Pm-3n V3Sn(100) on Pnma Sb2S3(100) by r2SCAN+rVV10 → shortest distance across 2.25 Å, interface dipole -0.98 eV